Simulation summary

Calculations on the TiN/Al₀.₆₇Sc₀.₃₃N/TiN stack in short circuit ((0001)-oriented wurtzite film, Ti-terminated (111) electrodes) (8 cation planes thick, ordered alloy with zigzag chains of the rarer cation, rock-salt TiN strained to fit the film, single domain, with In in place of all the outermost cations at its top interface, polarized away from the top interface, at the interface that the polarization points toward) with r²SCAN+rVV10 (remark: not checked against measurements; the electrode is strained by up to 5.6%; an interface reacted) yield a N_contacts/A for Sc(film)–Ti(electrode) of 25.3 per nm², a shortest contact distance between film Sc and electrode Ti atoms of 2.79 angstrom, a ⟨d⟩ of Sc(film)–Ti(electrode) contacts of 3.68 angstrom, a N_contacts/A for Al(film)–Ti(electrode) of 21.7 per nm², a shortest contact distance between film Al and electrode Ti atoms of 2.98 angstrom and a ⟨d⟩ of Al(film)–Ti(electrode) contacts of 3.00 angstrom.